Calculated properties

formula & system & method & remark & result \\
\hline
monoclinic hafnium(IV) oxide & Ir substitutional on Hf, total magnetization (μB): 0 for q = -5, 1 for q = -6, metastable minimum for q = -5 & HISS & the same atoms are lower as another defect; an unsure charge correction; the host also self-traps holes; such values missed their lab check & emission width at 0 K (hole capture at charge -6) 0.46 eV \\
elemental silicon (Si) & Ta interstitial, total magnetic moment 3 μB for q = +2 and 2 μB for q = +1 & r2SCAN meta-GGA & the spin is unsure; such values missed their lab check & emission width at 0 K (electron capture at charge +2) 0.10 eV \\